First-principles data

rock-salt LiCl (space group Fm-3m), (110) surface, 10.7 Å film
functional: HSE06@PBE
ionization potential: 7.71 eV

antifluorite dimagnesium stannide (111), d_slab = 7.9 Å
functional: revPBE
ionization potential: 3.44 eV

ordered Sn0.5Ge0.5O2 (100) (space group P-421m, #113), d_slab = 9.2 Å
functional: DFT (r2SCAN)
ionization potential: 8.37 eV

SnSeS (space group P1), sheet, 2 layers
functional: revPBE+D3(BJ)
remark: doubtful
ionization potential: 6.26 eV

Ge2SiP3 (space group Cm, #8), 2D form, 1-layer slab
functional: r2SCAN+rVV10
ionization potential: 5.91 eV

PtSeTe (11-20) (space group P3m1, #156), d_slab = 3.9 Å
functional: DFT (PBEsol)
ionization potential: 4.21 eV

ordered In0.4Ga0.6P0.2As0.8 (100) (space group I-4m2, #119), d_slab = 4.1 Å
functional: TPSS
ionization potential: 5.06 eV

ordered Sc0.6In0.2Al0.2N (010) (space group Imm2, #44), d_slab = 4.5 Å
functional: DFT (PBE)
ionization potential: 3.90 eV